DFT results

MnSnGe (P4/nmm) by WC (remark: not the ground state) → magnetic moment per atom 0.96 μB/atom